Q: What does GGA-PBEsol give for the band of the rock of CH3 bonded to Pt (the higher in wavenumber of 2 such; one mode per cell) at the reacting site after the step Pt(MeCp)Me3 → Pt(MeCp)Me2* + Me* on clean (110) surface of molybdenum (A_cell = 1.1 nm²) (remark: not checked against measurements; other bonds also changed, which the equation doesn't show; the product may have lower forms)?
A: The out-of-plane IR intensity per cell is 0.1 km/mol.

Q: What does r²SCAN+rVV10 give for the band of the O-H stretch of hydrogen-bonded OH bonded to Si (the higher in wavenumber of 2 such; one mode per cell) at the reacting site before the step Ge-O-H* + Hf(NMe2)4 → Ge-O-Hf(NMe2)3* + HNMe2 (earlier: GeCl4 binds at O-H and loses Cl as HCl, then H2O replaces the grafted group's Cl with OH, releasing HCl (three times)) on Q³ α-cristobalite SiO₂(101) surface (4.9 SiOH nm⁻²) (A_cell = 1.6 nm²) (remark: not checked against measurements)?
A: The out-of-plane IR intensity per cell is 160 km/mol.

Task: estimate the GGA-PBEsol result for the band of the rock of NH2 bonded to Si (2 modes per cell) at the reacting site before the step N-H* + Hf(NEtMe)4 → N-Hf(NEtMe)3* + HNEtMe on Si(100)-(2×1), with one NH2 and one H on each dimer, and every NH2 on the same side of the row (1.2 nm² cell) (remark: not checked against measurements).
Answer: out-of-plane IR intensity per cell 0.1 km/mol

Task: estimate the GGA-PBEsol result for the band of the rock of NH2 bonded to Si (one mode per cell) at the reacting site before the step N-HfCl2(NH2)* + NH3 → N-HfCl(NH2)2* + HCl (earlier: HfCl4 binds at N-H and loses Cl as HCl, then NH3 replaces the grafted group's Cl with NH2, releasing HCl) on (0001) face of beta-Si₃N₄ carrying 6.0 NH₂ sites and 6.0 NH sites per nm² (A_cell = 1.5 nm²) (remark: not checked against measurements; less sure, as it couples to atoms that were held).
Answer: out-of-plane IR intensity per cell 0.0 km/mol

Task: estimate the GGA-PBEsol result for the band of the symmetric C-H stretch of CH2 bonded to C and Si (one mode per cell) at the reacting site after the step O-H* + Si(nPr)Cl3 → O-Si(nPr)Cl2* + HCl on hydroxylated alpha-Al₂O₃ (0001) carrying 15.3 × 10¹⁴ bridging OH/cm² (A_cell = 1.4 nm²) (remark: not checked against measurements; the product may have lower forms).
Answer: out-of-plane IR intensity per cell 3.8 km/mol

Q: What does rev-vdW-DF2 give for the band of the bend of OH bonded to Hf (one mode per cell) at the reacting site before the step O-H* + Si2Cl6 → O-Si(SiCl3)Cl2* + HCl (SiCl3 = trichlorosilyl) on hydroxylated monoclinic HfO₂(-111) slab carrying 2.3 bridging and 2.3 terminal OH groups per square nanometer (A_cell = 1.3 nm²) (remark: not checked against measurements)?
A: The out-of-plane IR intensity per cell is 21 km/mol.

Q: What does rev-vdW-DF2 give for the band of the symmetric Mo-O stretch of O bonded to Mo (one mode per cell) at the reacting site before the step O-MoO2Cl* + H2O → O-MoO2(OH)* + HCl (earlier: MoO2Cl2 binds at O-H and loses Cl as HCl) on amorphous InGaZnO₄ surface model (OH coverage = 6.9 nm⁻²) (A_cell = 1.2 nm²) (remark: not checked against measurements; one small patch, and a learned potential made the glass)?
A: The out-of-plane IR intensity per cell is 32 km/mol.

Q: What does rev-vdW-DF2 give for the band of the rock of CH3 bonded to Al (the lower in wavenumber of 2 such; one mode per cell) at the reacting site after the step AlMe2(OiPr) → AlMe(OiPr)* + Me* on bare Ru(0001) (1.0 nm² cell) (remark: not checked against measurements; the product may have lower forms)?
A: The out-of-plane IR intensity per cell is 0.3 km/mol.